Calculated properties

OH-covered monoclinic HfO2(-111) (2.3 terminal OH nm⁻², 2.3 bridging OH nm⁻²), band of the skeletal bend at C bonded to Mo and O (mixed with the skeletal bend at Mo bonded to five C and O; the 3rd highest in wavenumber of 4 such; one mode per cell) at the reacting site after the step Mo(CO)6 → Mo(CO)5* + CO, supercell cross-section 1.3 nm² by r²SCAN+rVV10 (remark: not checked against measurements; the product may have lower forms) → infrared intensity (per cell, field normal to the surface) 0.1 km/mol